r²SCAN+SOC run on Ba₆PdN (R3̄), C_N, sublattice concentration 1/4 finished: electronic DOS in a window of about ±0.4 eV centered on the Fermi energy = 0.945 states/eV per atom
optB86b-vdW run on In₃Ga₃N₂As₄ (Cm), neutral V_As (site 3 of 3), 36-atom supercell, referenced to the pure elements (remark: doubtful: it includes the strain energy of another functional's geometry) finished: formation energy E_f = 2.43 eV
MS0 run on In₂CrTeO₈ (010) (Cmmm), film thickness 3.4 Å finished: valence band maximum below the vacuum level = 6.62 eV
r2SCAN run on Hf₃TiBi₂P₂ (112̄0) (P3m1), film thickness 9.4 Å finished: avg. NN distance rNN = 2.563 Å, film thickness (nucleus to nucleus) = 8.510 Å, shortest interatomic distance d_min = 2.353 Å
r2SCAN run on LaRhSi₂ (001) (Cmcm), film thickness 8.4 Å (remark: doubtful: it includes the strain energy of another functional's geometry) finished: surface energy per unit area = 1.28 J m⁻²
LDA run on TaSSe, Br_S in a sheet, sublattice concentration 1/12 (remark: doubtful) finished: vacuum work function = 5.83 eV
HISS run on SnZnSe₂ (P6₃mc), 2D form, 1-layer slab finished: theoretical minimum direct band gap = 2.388 eV
LDA run on PtS (P42/m), Hf substituting for Pt (site 1 of 3), 1 in 16 (remark: doubtful: it includes the strain energy of another functional's geometry) finished: energy of substitution = -1.76 eV